crystal & symmetry & case & method & remark & computed band-gap energy [eV] & observed \\
\hline
Zn2SSe & P3m1, no. 156 & under biaxial strain of -4.5% in the (0001) plane & GW (G₀W₀@LDA) & - & 2.0 & - \\
In2O3 & Fdd2, no. 43 & - & PBE & doubtful & 0.5 & In2O3 (cubic, Ia-3): band gap = 2.8 eV \\
Mn2AuPdNi4 & Pmmm & - & r2SCAN & - & 0.0 & - \\
SiGe & Pmma, no. 51 & under biaxial strain of -2% in the (100) plane & HSEsol & - & 0.7 & Si0.5Ge0.5 (alloy, amorphous): optical gap = 1.45 eV (film, hydrogenated a-Si,Ge:H, about 50 at.% Ge, glow discharge, Tauc plot) \\
Ga4AlAs4Sb & Imm2, no. 44 & -1.2% uniaxial strain parallel to [001] & PBE0 & - & 1.4 & - \\
SnOS & P213, no. 198 & +1% uniaxial strain parallel to [110] & B3LYP & - & 0.9 & - \\
cubic SrZrO3 & - & at a pressure of 7.5 GPa & PBEsol & - & 3.3 & - \\
Ge2BiSb3Te8 & Pm, no. 6 & - & HSE06 & - & 0.0 & - \\
CaH12O6I2 & P321, no. 150 & - & HSE06 & - & 4.5 & - \\
LiKBr2 & P4/mmm, no. 123 & - & HSE06@PBE & - & 4.0 & - \\
RuPtGeSi & P21 & - & r2SCAN & - & 0.0 & - \\
MoSeTe & R3m, no. 160 & - & GW (G₀W₀@PBEsol) & - & 0.8 & - \\
AlPS2Te2 & C2 & -1.5% biaxial strain in the (001) plane & r²SCAN+D3(BJ) & - & 0.7 & - \\
Zr6BiSb & P-6m2, no. 187 & in the unit cell of Ti6BiSb & LDA & - & 0.0 & - \\
rutile NiF2 & P42/mnm, no. 136 & under biaxial strain of +1.6% in the (001) plane, other dimensions fixed & HSE06 & - & 5.9 & unstrained NiF2 (P42/mnm): band gap = 9.0 eV \\
ZrCuPb & P63/mmc, no. 194 & under biaxial strain of -1.2% in the (0001) plane & rev-vdW-DF2 & - & 0.0 & - \\
Cu2Cd2N & P4/mmm & at 6 GPa & PBEsol & - & 0.0 & - \\
cristobalite-like BPO4 & - & - & HSE06@PBE & - & 9.3 & - \\
CoCuAl5 & Cm, no. 8 & under biaxial strain of -1% in the (010) plane & LDA & - & 0.0 & - \\
Ni4SiGe & P-6m2, no. 187 & in the unit cell of Ir4SiGe & optB86b-vdW & - & 0.0 & - \\
WMo3S3Se5 & P3m1, no. 156 & - & LDA & - & 0.2 & - \\
HfSiC2 & P63mc, no. 186 & - & PBE0 & - & 2.5 & - \\
B1 KF & - & - & PBE & - & 5.9 & band gap = 10.8 eV \\
CsBrF6 & R-3 & -2.25% uniaxial strain along [0001] & PBE0@PBE & - & 6.1 & - \\